DFT results

1. near-interface V_N plus O for SiO2 on Si3N4, 1.8 Å into the a-Si3N4 from interface 1: HISS (remark: one site in one model; the same calculation in HSE06 missed its lab check) ε(+1/-1) − E_VBM, a-Si3N4 3.08 eV